Calculated properties

We ran rev-vdW-DF2 on CHCHCHCHCCHC(ads) → CCHCHCHCCHC(ads) + H(ads) on the Rh(111) surface and found that its C-H distance in the transition state (breaking bond) is 1.55 Å, its magnitude of the transition state's imaginary frequency (rigid slab) is 772 cm-1, its net Bader charge on the adsorbate in the transition state is -0.76 e and its zero-point correction to the forward barrier is -0.12 eV.
We ran rev-vdW-DF2 on the reaction Ir(MeCp)(cod)* → Ir(cyclo[CCH2CH2CHCHCH2CH2CH])(MeCp)* + H* on Ir(111) precovered with 1.2 (MeCp) per nm² (1.61 nm² cell, cod: 1,5-cyclooctadiene) (remark: the barrier may be too high, as the path starts above the reactants' lowest state) and found that its C-H distance in the transition state (breaking bond) is 1.34 Å, its magnitude of the transition state's imaginary frequency (rigid slab) is 300 cm-1, its net Bader charge on the adsorbate in the transition state is -0.04 e and its zero-point correction to the forward barrier is -0.24 eV.
We ran rev-vdW-DF2 on CH3CH2CH2(ads) → CH3CHCH2(ads) + H(ads) on the Mo(110) surface and found that its C-H distance in the transition state (breaking bond) is 1.54 Å, its magnitude of the transition state's imaginary frequency (rigid slab) is 898 cm-1, its net Bader charge on the adsorbate in the transition state is -0.67 e and its zero-point correction to the forward barrier is -0.14 eV.
When the elementary step CH3CH2CH2N(CH3)CH3* → CH3CHCH2N(CH3)CH3* + H* at the Ni/Si-terminated (111) surface of NiSi is calculated with rev-vdW-DF2, the C-H distance in the transition state (breaking bond) is 1.67 Å, the magnitude of the transition state's imaginary frequency (rigid slab) is 665 cm-1, the net Bader charge on the adsorbate in the transition state is -0.39 e and the zero-point correction to the forward barrier is -0.16 eV.
When the reaction RuCp2* + O* → Ru(cyclo[CCHCHCHCH])(Cp)* + OH* on Ru(0001) precovered with 10.1 O per nm² (slab cell with a surface area of 1.59 nm²) is calculated with rev-vdW-DF2, the C-H distance in the transition state (breaking bond) is 1.34 Å, the H-O distance in the transition state (forming bond) is 1.38 Å, the magnitude of the transition state's imaginary frequency (rigid slab) is 1298 cm-1, the net Bader charge on the adsorbate in the transition state is 0.02 e and the zero-point correction to the forward barrier is -0.16 eV.
When the reaction Mo((CH3)3CN)* → Mo(CH3C(CH2)(CH3)N)* + H* on Si-terminated Mo5Si3(110) is calculated with rev-vdW-DF2, the C-H distance in the transition state (breaking bond) is 1.51 Å, the magnitude of the transition state's imaginary frequency (rigid slab) is 974 cm-1, the net Bader charge on the adsorbate in the transition state is -0.16 e and the zero-point correction to the forward barrier is -0.17 eV.
When the reaction CHCHCHC* → CCHCHC* + H* on Si/Ti-terminated C54-TiSi2(131) (axes a < b < c) is calculated with rev-vdW-DF2, the C-H distance in the transition state (breaking bond) is 1.61 Å, the magnitude of the transition state's imaginary frequency (rigid slab) is 1037 cm-1, the net Bader charge on the adsorbate in the transition state is -2.95 e and the zero-point correction to the forward barrier is -0.15 eV.
When the reaction Zr(MeCp)* → Zr(cyclo[C(CH2)CHCHCHCH])* + H* on Si-terminated ZrSi2(021) (axes c < a < b) is calculated with rev-vdW-DF2 (remark: the barrier may be too low, as DFT didn't follow the whole path), the C-H distance in the transition state (breaking bond) is 1.86 Å, the magnitude of the transition state's imaginary frequency (rigid slab) is 459 cm-1, the net Bader charge on the adsorbate in the transition state is 0.73 e and the zero-point correction to the forward barrier is -0.19 eV.
When the reaction (Cp)* → cyclo[CCHCHCHCH]* + H* on Co(0001) is calculated with rev-vdW-DF2, the C-H distance in the transition state (breaking bond) is 1.81 Å, the magnitude of the transition state's imaginary frequency (rigid slab) is 769 cm-1, the net Bader charge on the adsorbate in the transition state is -0.65 e and the zero-point correction to the forward barrier is -0.18 eV.
When the reaction Cu(iPr-amd)* + O* → Cu(CH3CH(CH3)NC(CH3)NC(CH3)CH3)* + OH* on Cu(111) (iPr-amd: N,N'-diisopropylacetamidinate) is calculated with rev-vdW-DF2, the C-H distance in the transition state (breaking bond) is 1.28 Å, the H-O distance in the transition state (forming bond) is 1.32 Å, the magnitude of the transition state's imaginary frequency (rigid slab) is 1016 cm-1, the net Bader charge on the adsorbate in the transition state is -0.64 e and the zero-point correction to the forward barrier is -0.17 eV.